Simulation summary

SnSSe in P-3m1, No. 164 by r²SCAN+D3(BJ) -> GH 21.38 GPa, modulus of elasticity (Hill average) 53.13 GPa, single-crystal elastic constant C11 122.6 GPa, single-crystal elastic constant C12 33.38 GPa, single-crystal elastic constant C13 11.79 GPa
MgCd2CoO4 in R3m, No. 160 by CHGNet 0.3.0 (machine-learned potential) (remark: not the ground state) -> GH 22.19 GPa, modulus of elasticity (Hill average) 61.39 GPa, single-crystal elastic constant C11 119.7 GPa, single-crystal elastic constant C12 65.07 GPa, single-crystal elastic constant C13 67.27 GPa, single-crystal elastic constant C33 160.4 GPa